Relaxed structures from a DFT study of the reaction In(CH3)3(g) → In(CH3)2* + CH3* (dissociative adsorption; In(CH3)2 goes to the Sb atom and CH3 to the Al atom) at two bonded surface atoms (bare Al and bare Sb) on clean AlSb(110)

They can include metastable forms and reference structures, such as a clean host or a free molecule. Learned potentials proposed many of the starting structures, and made any amorphous part.

A slab (Al30C3H21InSb30), relaxed in r2SCAN+rVV10 with the first 24 atoms held:
85
Lattice="13.0637 0 0 0 12.3166 0 0 0 27.5" pbc="T T F"
H 2.177 3.626 6
H 6.532 3.626 6
H 10.886 3.626 6
H 2.177 9.784 6
H 6.532 9.784 6
H 10.886 9.784 6
H 0 0.912 6.114
H 4.355 0.912 6.114
H 8.709 0.912 6.114
H 0 7.071 6.114
H 4.355 7.071 6.114
H 8.709 7.071 6.114
Al 0 0 7.404
Al 4.355 0 7.404
Al 8.709 0 7.404
Sb 2.177 4.619 7.404
Sb 6.532 4.619 7.404
Sb 10.886 4.619 7.404
Al 0 6.158 7.404
Al 4.355 6.158 7.404
Al 8.709 6.158 7.404
Sb 2.177 10.777 7.404
Sb 6.532 10.777 7.404
Sb 10.886 10.777 7.404
Al 2.176 2.999 9.547
Al 6.536 2.994 9.538
Al 10.882 2.998 9.544
Sb -0.001 1.467 9.606
Sb 4.354 1.462 9.613
Sb 8.71 1.456 9.607
Sb 0.003 7.619 9.607
Sb 4.352 7.624 9.6
Sb 8.712 7.629 9.6
Al 2.175 9.166 9.552
Al 6.53 9.164 9.55
Al 10.894 9.164 9.554
Sb 6.535 4.526 11.74
Al 4.341 6.055 11.733
Al 8.722 6.071 11.74
Sb 2.169 4.506 11.767
Sb 10.889 4.512 11.758
Al 13.06 6.071 11.758
Sb 2.169 10.693 11.757
Sb 6.533 10.679 11.755
Sb 10.897 10.688 11.757
Al 4.356 12.229 11.768
Al 8.715 12.226 11.758
Al 13.061 12.25 11.766
Al 6.579 2.935 13.904
Sb 4.342 7.676 13.855
Sb 8.728 7.704 13.866
Sb 13.043 7.662 13.91
Sb 8.731 1.384 13.951
Sb 4.359 1.45 13.968
Sb 13.055 1.478 13.96
Al 2.184 3.01 14.016
Al 10.845 3.002 13.992
Al 2.157 9.214 14.01
Al 6.526 9.223 14.024
Al 10.894 9.271 14.05
Al 4.213 5.701 15.546
Al 0.002 5.64 15.58
Al 8.86 5.728 15.554
Al 4.39 11.692 15.631
Al 13.035 11.74 15.636
Sb 6.542 4.554 16.09
Al 8.698 12.073 16.102
Sb 2.153 4.326 16.383
Sb 10.91 4.326 16.363
Sb 6.561 10.434 16.355
Sb 2.169 10.472 16.368
Sb 10.864 10.501 16.405
H 7.361 1.427 17.057
C 8.298 1.107 17.539
H 4.376 1.686 17.5
H 9.021 1.923 17.593
H 8.117 0.647 18.513
C 4.785 1.719 18.512
In 6.542 2.975 18.506
H 5.059 0.715 18.835
H 4.016 2.113 19.176
H 8.772 4.212 19.414
C 7.881 3.861 19.932
H 7.395 4.705 20.422
H 8.165 3.126 20.684
